First-principles data

formula; space group; functional; result
zinc-blende GaSb; -; DFT (r2SCAN); net magnetization 0.0 μ_B/atom
hexagonal LuPtIn; P-62m, No. 189; DFT (r2SCAN); "shear modulus G 36 GPa; Young's modulus (Y) 98 GPa"